Simulation summary

With transition-state theory on optB88-vdW//r²SCAN+rVV10 (no better than guessing on published processes), we obtain for the initial uptake of Mo(CO)6 after the inhibitor 2,2,6,6-tetramethyl-3,5-heptanedione (enol) (100 Pa; a full layer wherever it stays) on uncovered Mo(110) vs. NH2/NH-terminated amorphous Si3N4 (4.3 and 4.3 per nm² respectively) (10 Pa precursor partial pressure) (remark: r2SCAN+rVV10 missed its lab check on sticking probabilities; first steps on ideal surfaces, not a film's selectivity; one patch of a glass that a learned potential made; the slab has a lower form; this approach missed its lab check on selectivity; uptake on Mo(110) is rough) a base-10 logarithm of the uptake rate on Mo(110) relative to Si3N4 at 150 °C of 21.4, a base-10 logarithm of the uptake rate on Mo(110) relative to Si3N4 at 250 °C of 17.1 and a base-10 logarithm of the uptake rate on Mo(110) relative to Si3N4 at 350 °C of 14.1.